Calculated properties

| crystal | symmetry | system | method | ionization energy [eV] |
|---|---|---|---|---|
| C16H12CdCl2N4O2 (0 0 1) surface | C2/c, No. 15 | terminated by H over H and H, from the bulk band edges | r2SCAN+rVV10 | 5.65 |
| InGeTe3 (0001) surface | P-31m, No. 162 | terminated by 3 Te over Ge, from the bulk band edges | r2SCAN+rVV10 | 5.44 |
| Ba4HfRu3O12 (0001) surface | R-3m, No. 166 | terminated by 3 O over Ba and Ru, from the bulk band edges | r2SCAN meta-GGA | 4.29 |
| Li4NpO5 (1 0 1) surface | I4/m, No. 87 | terminated by Li over O, from the bulk band edges | r2SCAN meta-GGA | 4.64 |